DFT results

We ran r2SCAN meta-GGA on the (101) surface of Y5Ru4Ni [P4/mmm] (13.2 Å film) and found that its average distance from each atom to its closest neighbor is 2.750 Å, its geometric slab thickness excluding atomic radii is 12.30 Å and its closest atom–atom distance is 2.346 Å.
We ran r2SCAN meta-GGA on the (100) YScTe surface [P4/nmm, #129] (6.3 Å film) and found that its average distance from each atom to its closest neighbor is 3.070 Å, its geometric slab thickness excluding atomic radii is 4.517 Å and its closest atom–atom distance is 3.041 Å.
We ran r2SCAN meta-GGA on the (010) LaO$_2$ surface [Amm2, #38] (5.6 Å film) and found that its average distance from each atom to its closest neighbor is 2.036 Å, its geometric slab thickness excluding atomic radii is 5.136 Å and its closest atom–atom distance is 1.477 Å.
When the (100) surface of Ca2Al3 [Fdd2] (12.7 Å film) is calculated with r2SCAN meta-GGA, the average distance from each atom to its closest neighbor is 2.819 Å, the geometric slab thickness excluding atomic radii is 11.65 Å and the closest atom–atom distance is 2.592 Å.
When a (10-11) film of CoPt4 (about 7 Å thick ({733} on the underlying cubic axes), with Ir for the outermost Pt) is calculated with DFT (PBEsol), the average distance from each atom to its closest neighbor is 2.563 Å, the thickness between the outermost atoms is 6.337 Å and the nearest-neighbor distance between a substituted site and the rest of the film is 2.492 Å.
When the (110) surface of Rh2CoSe6 [C2/m] (10.7 Å film) is calculated with DFT (PBEsol), the average distance from each atom to its closest neighbor is 2.353 Å, the geometric slab thickness excluding atomic radii is 10.10 Å and the closest atom–atom distance is 2.266 Å.
When the (010) CuMnBiSe$_3$ surface [P2$_1$/m, #11] (3.9 Å film) is calculated with r2SCAN meta-GGA (remark: not the ground state), the average distance from each atom to its closest neighbor is 2.486 Å, the geometric slab thickness excluding atomic radii is 3.069 Å and the closest atom–atom distance is 2.359 Å.
When the (110) HfTiNbPd surface [P4mm, #99] (11.5 Å film) is calculated with r2SCAN meta-GGA, the average distance from each atom to its closest neighbor is 2.723 Å, the geometric slab thickness excluding atomic radii is 9.354 Å and the closest atom–atom distance is 2.644 Å.
We ran r2SCAN meta-GGA on the (001) In$_3$Se$_2$S$_2$ surface [C2/m, #12] (19.9 Å film) and found that its average distance from each atom to its closest neighbor is 2.672 Å, its geometric slab thickness excluding atomic radii is 18.51 Å and its closest atom–atom distance is 2.588 Å.
We ran HSE06 hybrid DFT on the (010) orthorhombic silver indium selenide surface (17.1 Å film) and found that its average distance from each atom to its closest neighbor is 2.585 Å, its geometric slab thickness excluding atomic radii is 15.97 Å and its closest atom–atom distance is 2.471 Å.
We ran DFT (PBEsol) on a film with its surfaces parallel to the (110) planes of CaLaZnIn (about 8 Å thick, with Eu for the outermost Ca) and found that its average distance from each atom to its closest neighbor is 3.175 Å, its thickness between the outermost atoms is 5.505 Å and its nearest-neighbor distance between a substituted site and the rest of the film is 3.314 Å.
When a (11-20)-oriented surface of yttrium monoxide (YO) [R-3m, #166] (10.7 Å film) is calculated with r2SCAN meta-GGA, the average distance from each atom to its closest neighbor is 2.186 Å, the geometric slab thickness excluding atomic radii is 9.243 Å and the closest atom–atom distance is 2.142 Å.
We ran HSE06 hybrid DFT on the (100) SrInAlTe$_4$ surface [P4/nbm, #125] (8.2 Å film) and found that its average distance from each atom to its closest neighbor is 2.766 Å, its geometric slab thickness excluding atomic radii is 7.286 Å and its closest atom–atom distance is 2.621 Å.
When the (100) PbTe$_2$ surface [I4/mcm, #140] (6.9 Å film) is calculated with r2SCAN meta-GGA, the average distance from each atom to its closest neighbor is 2.938 Å, the geometric slab thickness excluding atomic radii is 5.592 Å and the closest atom–atom distance is 2.776 Å.
When the (11-20) RbLiRhF$_6$ surface [P312, #149] (5.3 Å film) is calculated with r2SCAN meta-GGA, the average distance from each atom to its closest neighbor is 1.928 Å, the geometric slab thickness excluding atomic radii is 4.931 Å and the closest atom–atom distance is 1.702 Å.
We ran r²SCAN+D3(BJ) on a two-dimensional crystal of sodium hexachlorozirconate (Na$_2$ZrCl$_6$) [R-3, #148] (4 layers) and found that its average distance from each atom to its closest neighbor is 2.545 Å, its thickness between the outermost atoms is 19.97 Å and its average spacing between adjacent layers is 5.709 Å.